Formula	Space group	Theory	Result
Y2Pd2Sn	P4/mbm	r2SCAN	colour CIELAB (L*) 75; colour CIELAB (a*) 1; colour CIELAB (b*) 0.00; colour CIELAB (C*) 2
Ga1 S3 Y1	Ama2	r2SCAN+rVV10	field gradient Vzz (Y) 2.58 ×10²¹ V/m²; field gradient's asymmetry (Y) 0.49; field gradient Vzz (Ga) 4.50 ×10²¹ V/m²; field gradient's asymmetry (Ga) 0.46; quadrupole coupling size (Ga) 18.6 MHz; highest NQR line (Ga) 9.63 MHz
Cu1 Rb1 Te3 V1	P2_1/m	r2SCAN+rVV10	field gradient Vzz (Rb) -3.22 ×10²¹ V/m²; field gradient's asymmetry (Rb) 0.28; quadrupole coupling size (Rb) 10.4 MHz; highest NQR line (Rb) 5.26 MHz; field gradient Vzz (Cu) -1.16 ×10²¹ V/m²; field gradient's asymmetry (Cu) 0.47
La1 Ru1 Zn4	Cmmm	r2SCAN	plasma frequency 3.71 eV; rms Fermi velocity 4.67 ×10⁵ m/s; resistivity times mean free path 18.7 ×10⁻¹⁶ Ω m²; lowest plasma frequency 2.59 eV; highest plasma frequency 4.90 eV; resistivity times mean free path along best axis 10.7 ×10⁻¹⁶ Ω m²
TlH2F3	C2/c	HSE06	computed least direct gap 5.84 eV; computed band gap with spin-orbit coupling 5.60 eV; computed least direct gap with spin-orbit coupling 5.62 eV
Ba3CrTa2O9	C2/m	r2SCAN+U	distance to the next valence band of its spin 0.98 eV
Ag1 Cd1 O2	C2/m	r2SCAN	bulk over shear modulus 3.70; longitudinal sound speed 4.63 km/s; transverse sound speed 2.06 km/s; mean sound speed 2.33 km/s; Debye temperature 295 K; minimum lattice thermal conductivity 0.88 W/(m K)
Cl6 Cu4 F1 V1	Cm	r2SCAN+U	mean Bader charge (Cu) 0.78 e; mean Bader charge (V) 1.55 e; mean Bader charge (Cl) -0.65 e; mean Bader charge (F) -0.78 e
As1 Cs1 K1 P2	Fmmm	r2SCAN+rVV10 shifted to the HSE06 gap	refractive index at 589 nm (along a) 2.39; refractive index at 589 nm (along b) 2.09; refractive index at 589 nm (along c) 3.78
Fr2MnI5	I4mm	r2SCAN+U+rVV10	magnetisation 0.12 T
Mn1 Nb1 O4	I-4m2	r2SCAN+U	mean Bader charge (Mn) 1.86 e; mean Bader charge (Nb) 2.91 e; mean Bader charge (O) -1.19 e
Mn1 O6 Pd2	Pnnm	r2SCAN shifted to the HSE06 gap	computed onset above band gap 0.28 eV; onset of direct absorption at 10 per μm 1.78 eV; direct absorption at 589 nm 27 per μm; efficiency of an ideal solar cell 0.5 μm thick by direct absorption 27.4 %